{"compound": "Al₂SeS", "space_group": "Pmn2₁", "method": "HSE", "calculated Eg [eV]": 2.46}
{"compound": "CdZn2S2Se", "space_group": "P3m1", "system": "-2.4% biaxial strain in the (0001) plane", "method": "GGA-PBEsol", "harmonic mean of the directional hole effective masses [m0]": 0.283, "E_strain [meV per atom]": 10.26, "direction-averaged in-plane stress σip (positive for tension) [GPa]": -3.012}
{"compound": "ReMoS₂Se₂", "space_group": "P6̄m2", "method": "PBE+D3(BJ)", "mean atomic volume [Å3/atom]": 18.6}
{"compound": "Al₃As₂Sb", "space_group": "Imm2", "system": "+2% axial strain along [010] at fixed cross-section", "method": "r²SCAN", "calculated minimum direct band gap [eV]": 1.347}
{"compound": "MnLi₆O₄", "space_group": "P4₂/nmc", "method": "r²SCAN", "largest local magnetic moment (spin contribution) [μ_B]": 4.380}
{"compound": "ZrHfPb₂O₆", "space_group": "P4/mmm", "method": "HSE", "calculated minimum direct band gap [eV]": 3.508}
{"compound": "SiSn", "space_group": "P6₃mc", "method": "GGA-PBE", "mean atomic volume [Å3/atom]": 28.2}
{"compound": "rhombohedral BaTiO3", "space_group": "R3m", "system": "-2% uniaxial strain along [0001]", "method": "rigid-ion Morse (force field)", "remark": "doubtful", "E_strain [meV per atom]": 5.060, "uniaxial tensile stress (negative in compression) [GPa]": -6.348}
{"compound": "In₂PAs", "space_group": "Pmn2₁", "system": "applied [010]–[001] shear of +0.75%", "method": "GGA-PBEsol", "remark": "doubtful: the gap is so narrow that the bands may be crossed or inverted", "calculated minimum direct band gap [eV]": 0.083}
{"compound": "BiRuO3", "space_group": "R3c", "system": "+1.2% uniaxial strain along [0001]", "method": "r²SCAN", "unit-cell edge length a [angstrom]": 5.733, "unit-cell parameter c [angstrom]": 12.88, "theoretical density [g/cc]": 9.729, "average nearest-neighbor distance [angstrom]": 2.116, "shortest O–neighbor distance in the first coordination shell [angstrom]": 2.053, "first-shell O bond distance (max.) [angstrom]": 2.067}
{"compound": "SiC", "space_group": "P63/mmc", "method": "GGA-PBE", "remark": "doubtful: it includes the strain energy of another functional's geometry", "total energy with respect to the R3m structure [meV per atom]": 31.64}
{"compound": "ZnMg₃S₃Se", "space_group": "Pmm2", "system": "under biaxial strain of -1% in the (001) plane", "method": "GGA-PBEsol", "first-shell S bond distance (max.) [angstrom]": 2.455, "strain perpendicular to the (001) plane [%]": 1.383}
{"compound": "HgMnS2", "space_group": "Cm", "system": "-2.4% biaxial strain in the (001) plane", "method": "GGA-PBE", "calculated Eg [eV]": 0.47}
{"compound": "SnLi₂N₂", "space_group": "P3̄m1", "system": "applied [0001]–[11̄00] shear of +3.38%", "method": "r²SCAN+rVV10", "E_strain [meV per atom]": 3.461, "shear component of the stress tensor [GPa]": 3.287}
{"compound": "ScInGaN3", "space_group": "P3m1", "system": "+0.75% uniaxial strain along [1-100]", "method": "GW (G0W0@PBE)", "calculated minimum direct band gap [eV]": 1.309}
{"compound": "aluminium niobate (AlNbO₄)", "space_group": "P4̄m2", "method": "LDA", "orientationally averaged electronic relative permittivity εr,∞": 6.082}